Formula  Symmetry  System  Functional  Remark  Surface energy γ [J/m2]
MoNi₂Al  P4/mmm  (110) face, slab thickness = 5.7 Å  WC  doubtful: it includes the strain energy of another functional's geometry  2.39